| formula | symmetry | system | functional | specific surface energy [J/m2] |
|---|---|---|---|---|
| NbCoAs | Pnma | (100) surface, ending in Nb over Co | r2SCAN | 1.9 |
| TiMnAl2 | P4/mmm | (102) surface, ending in TiMnAl2 over TiMnAl2 | r2SCAN | 1.6 |
| inverse spinel MgGa2O4 | P4_122 | (110) facet, terminated by a half layer of Ga, with MgGaO4 and Ga beneath | r2SCAN | 1.6 |
| EuPdGa3 | Cmcm | (110) facet, Ga-terminated, with 2 Ga beneath | r2SCAN | 1.0 |
| beta-MoB | Cmcm | (010) facet, Mo-terminated, with B beneath | r2SCAN | 3.1 |
| fluorite-type PtSn2 | Fm-3m | (111) facet, Sn-terminated, with Pt beneath | r2SCAN | 0.6 |
| C6H2Cl4InN2S4 | Cmcm | (110) facet, terminated by Cl (out of N2H2Cl), with 2 Cl (out of S2Cl2), In, 2 S (out of S2Cl2), N2H2 (out of N2H2Cl) and C4Cl beneath | r2SCAN+rVV10 | 0.3 |
| Ag2S2O7 | P-1 | (010) surface, ending in O over O | r2SCAN | 0.3 |
| Ni2GeSi | Pmc2_1 | (110) facet, GeSi-terminated, with 2 Ni beneath | r2SCAN | 1.5 |
| SrCo2Al9 | P6/mmm | (10-10) facet, terminated by a half layer of SrAl, with 2 Al beneath | r2SCAN | 1.5 |
| Ca2P2S6 | P2_1/c | (010) facet, terminated by a half layer of S, with a half layer of S and CaP beneath | r2SCAN | 0.3 |
| MoSn2 | P6_222 | (10-10) facet, terminated by a half layer of Mo2Sn4, with Sn beneath | r2SCAN | 1.2 |
| Y2SiO4(CO3) | P-1 | (001) facet, terminated by 2 O, with O beneath | r2SCAN | 0.8 |
| CsCu2Br3 | Cmcm | (131) surface, ending in Cu over Br | r2SCAN+rVV10 | 0.2 |
| Fe5B2P | I4/mcm | (101) facet, terminated by a half layer of P, with Fe beneath | r2SCAN | 2.4 |
| Pd2Si | P4/nmm | (100) facet, terminated by a half layer of Pd2Si, with Pd2Si beneath | r2SCAN | 1.4 |
| LiSmGe | P-62m | (10-10) facet, Sm-terminated, with Ge beneath | r2SCAN | 1.2 |
| La3MnFeS7 | P6_3 | (11-20) facet, La-terminated, with LaS2 beneath | r2SCAN | 0.8 |
| BaZnTe2O7 | Ama2 | (010) facet, Ba-terminated, with 2 O beneath | r2SCAN | 0.5 |
| PuPt | Cmcm | (110) facet, Pu-terminated, with Pt beneath | r2SCAN | 1.3 |
| Na2Pd(NO3)4 | P21/c | (010) surface, ending in half a plane of O over N, 2 O, half a plane of O, O, N, Na, O, Pd, O, Na, N, O, 2 O, 2 O, N, N, 2 O, 2 O and O | r2SCAN | 0.3 |
| MnNi4Ga3 | R-3m | (10-11) facet, terminated by a half layer of Ga, with Ni, Ga, Ni and Mn beneath | r2SCAN | 1.9 |
| Sc6AsS4 | Cmcm | (130) facet, terminated by a half layer of ScAs, with Sc beneath | r2SCAN | 0.8 |
| HfTaN | P4/nmm | (100) surface, ending in half a plane of HfTaN over HfTaN | r2SCAN | 2.7 |